HISS gives Nb₂Se₃ (space group #11) a density of states within about 0.2 eV of the Fermi level of 0.236 states/eV per atom.
DFT (PBEsol) gives RbPuCO₅ (space group #194) a volume of 15.2 Å³ per atom.
DFT (r2SCAN) predicts that LiLuO₂ (space group #141) has a mean electron mass of 0.44 electron masses.
DFT (r2SCAN) gives BaMgAg₂Al (space group #22) (F222 configuration) a volume of 25.1 Å³ per atom.
DFT (r2SCAN) gives D022 Mn₃Ga (pressure: 4 GPa) a density of states within about 0.2 eV of the Fermi level of 0.490 states/eV per atom, a mean Fermi velocity of 2.803 10⁵ m/s, a spin polarisation near the Fermi level of -34.25 %, a largest spin moment on one atom of 3.069 μB and an enthalpy relative to the P63/mmc structure of 52.22 meV/atom. Measurements on Mn3Ga (D0_22, I4/mmm) at ambient pressure find an ordered moment of 3.29 μB (for Mn, 2b site, total magnitude, tilted 21 deg from c-axis, neutron diffraction).
DFT (PBEsol) predicts that Cd₂ZnSSe₂ (space group #36) has a volume of 24.9 Å³ per atom.
DFT (r2SCAN) gives Ga₂TaSbO₈ (space group #65) an energy of formation of -2.24 eV per atom.
rev-vdW-DF2 gives ordered MoTe₁.₇₅Se₀.₂₅ (space group #8) (remark: doubtful) a mean electron mass of 0.53 electron masses.
r²SCAN-L gives Hf8V (space group I4/mmm) (on the lattice of Nb8V) a density of states within about 0.2 eV of the Fermi level of 1.416 states/eV per atom.
hybrid DFT (HSE06) gives CdSiSbAs (space group #24) a computed smallest direct gap of 0.811 eV.
DFT (r2SCAN) predicts that W3Si5C8 (space group P3m1) has an energy of formation of 0.12 eV per atom.
GLLB-SC predicts that akimotoite (magnesium metasilicate) (space group #148) has a hole mass (harmonic mean over directions) of 2.545 m_e.
DFT (r2SCAN) gives CrRh₄NiGa₂ (space group #123) (remark: doubtful) an energy of formation of -0.45 eV per atom.
MACE-MPA-0 (machine-learned potential) gives Ca2Sb2O7 (space group P21) a lowest optical phonon at the zone centre (negative if imaginary) of 58.95 cm⁻¹.
PET-OMat-S (machine-learned potential) gives Y₂Sn₃Si₂ (space group #12) a bulk modulus of 57 GPa.
BEEF-vdW predicts that ThCr2Si2-type SmCo₂P₂ (-0.8% strain applied along the [001] axis) has a net moment of 1.43 μB per atom.
PET-OMAD-S (machine-learned potential) predicts that BeZnSe₂ (space group #26) has an energy of formation of -0.72 eV per atom.
MACE-MPA-0 (machine-learned potential) predicts that Sm2CrMoO8 (space group I-4m2) has a volume of 15.3 Å³ per atom.
hybrid DFT (HSE06) gives In₃AlN₃Sb (space group #156) a computed band gap of 0.00 eV.
rev-vdW-DF2 predicts that ordered GaSe₀.₆₂₅S₀.₃₇₅ (space group #156) has a computed smallest direct gap of 0.921 eV.
DFT (PBEsol) gives Ca₂MnO₃ (space group #71) (+3.6% strain applied along the [010] axis) (remark: doubtful) a hole mass (harmonic mean over directions) of 5.249 m_e.
DFT (PBEsol) predicts that Cs2PdHg2Cl8 (space group C2/m) (remark: without LO-TO splitting) has a top optical phonon of 338 cm⁻¹.
N12 predicts that Ta₃Al (space group #123) has a density of states within about 0.2 eV of the Fermi level of 0.613 states/eV per atom, a shear modulus (Hill average) of 68.09 GPa, a Young's modulus (Hill average) of 182.8 GPa, an elastic constant C11 of 266.2 GPa, an elastic constant C12 of 175.4 GPa and an elastic constant C13 of 130.8 GPa.
SevenNet-l3i5 (machine-learned potential) predicts that MgCu₂SiTe₄ (space group #38) has a shear modulus (Hill average) of 15.35 GPa, a Young's modulus (Hill average) of 40.93 GPa, a Poisson's ratio (Hill average) of 0.333, a longitudinal speed of sound in a polycrystal of 3.524 km/s, a transverse speed of sound in a polycrystal of 1.762 km/s and an elastic Debye temperature of 191.6 K.
DFT (r2SCAN) gives La2Pt3ZnSn4 (space group P-4m2) a lattice constant a of 4.577 Å, a lattice constant c of 10.88 Å, a density of 10.22 g/cm³, a mean distance to the nearest neighbour of 2.814 Å, a shortest distance from Sn to its first shell of neighbours of 2.619 Å and a longest distance from Sn to its first shell of neighbours of 2.702 Å.
DFT (PBEsol) predicts that NaNiO₂ (sodium nickel oxide) (space group #13) has an energy of formation of -1.20 eV per atom.
r²SCAN+D3(BJ) gives C₂₂H₁₂N₂O₂S (space group #2) (pressure: 1 GPa) (remark: doubtful) a mean electron mass of 4.07 electron masses.
DFT (PBEsol) predicts that BaSr₂MgTe₄ (space group #10) (remark: without LO-TO splitting) has a top optical phonon of 172 cm⁻¹.
DFT-LDA gives ZrFe₆Ge₄Si₂ (space group #191) (remark: doubtful: it includes the strain energy of another functional's geometry) an energy of formation of -0.50 eV per atom.
DFT (r2SCAN) gives KAlTe₂ (space group #84) ((001) biaxial strain, ε = +3%) a mean electron mass of 0.76 electron masses.
PET-OMat-S (machine-learned potential) predicts that CuAg₃Au₃In₃ (space group #156) has an elastic constant C44 of 15.78 GPa, a Poisson's ratio (Hill average) of 0.413, a longitudinal speed of sound in a polycrystal of 3.007 km/s, a transverse speed of sound in a polycrystal of 1.160 km/s and an elastic Debye temperature of 142.9 K.
DFT (r2SCAN) gives Sr₂GePtO₆ (space group #225) a density of 7.557 g/cm³, a mean distance to the nearest neighbour of 2.072 Å, a lattice constant a of 7.795 Å and a mean distance from the Ge site to its 6 nearest neighbours of 1.884 Å.